Computed values

| compound | symmetry | theory | small-sphere absorption in water over the 400–700 nm range [μm²/μm³] | small-sphere absorption in water over the 700–1350 nm range [μm²/μm³] |
|---|---|---|---|---|
| Ga$_2$Rh$_2$Sr | Fddd, no. 70 | r2SCAN | 19 | 5.0 |